Calculations on HfTi7 (P63/mmc) with DFT (r2SCAN) (remark: the magnetic order is undecided) yield a magnetic moment of 0.02 μ_B/atom.
With r²SCAN+rVV10, we obtain for WNi3P4 (Pca21) a magnetic moment of 0.00 μ_B/atom.
With r²SCAN+rVV10, we obtain for NiFeAl2S5 (nickel iron aluminum sulfide) (Cm, no. 8) (remark: the magnetic order is undecided) a magnetic moment of 0.03 μ_B/atom.
Calculations on La3Co2C3 (lanthanum cobalt carbide) (P21/c, no. 14) with DFT (r2SCAN) yield a magnetic moment of 0.00 μ_B/atom.
With r²SCAN+rVV10, we obtain for Ag2CdGeTe4 (I-42m, no. 121) a magnetic moment of 0.00 μ_B/atom.
With DFT (r2SCAN), we obtain for Sc3B4C (C2/m, no. 12) (remark: the magnetic order is undecided) a magnetic moment of 0.01 μ_B/atom.
Calculations on BiAlO3 (bismuth aluminum oxide) (Cc, no. 9) with DFT (r2SCAN) yield a magnetic moment of 0.00 μ_B/atom.
With DFT (r2SCAN), we obtain for magnesium nitride (Mg3N2) (R-3c, no. 167) a magnetic moment of 0.00 μ_B/atom.
With DFT (r2SCAN), we obtain for Ti7Si3 (I4) a magnetic moment of 0.00 μ_B/atom.
With DFT (r2SCAN), we obtain for Au2IrO3 (Pm) a magnetic moment of 0.01 μ_B/atom.
With DFT (r2SCAN), we obtain for the Fe-Cu compound Fe3Cu5 (P4/mmm, no. 123) (remark: the magnetic order is undecided) a magnetic moment of 1.07 μ_B/atom.
Calculations on Sc2W3N6 (scandium tungsten nitride) (Cm, no. 8) with DFT (r2SCAN) yield a magnetic moment of 0.00 μ_B/atom.
Calculations on the Co-Be-Al compound Co10Be11Al5 (P4/mmm, no. 123) with DFT (r2SCAN) yield a magnetic moment of 0.00 μ_B/atom.
Calculations on Cu2RuO3 (copper ruthenium oxide) (C2/m, no. 12) with DFT (r2SCAN) yield a magnetic moment of 0.00 μ_B/atom.
With DFT (PBEsol), we obtain for the La-Y-Co-Ru compound LaYCo2Ru2 (Imm2, no. 44) a magnetic moment of 0.00 μ_B/atom.
With DFT (r2SCAN), we obtain for the Dy-Yb-Hf compound DyYbHf (P4/nmm, no. 129) (remark: 4f moments left out) a magnetic moment of 0.00 μ_B/atom.